Bi1 Sb3 Se2 Te4 (Imm2) by TPSS → average DOS within approximately ±0.2 eV of the Fermi level 0.567 states/eV per atom